Computed values

orthorhombic Ge₃O₈Pb (Cmmm, no. 65), bands: hse06, direction: fastest, kelvin: 300, field: 300, length: 50 | ensemble Monte Carlo (on r2SCAN's valleys corrected by HSE06) | mean electron velocity over the first 50 nm of travel (E = 300 kV/cm) 3.02 10⁷ cm/s | electron drift mobility in the field direction from Monte Carlo simulation 430 cm² V⁻¹ s⁻¹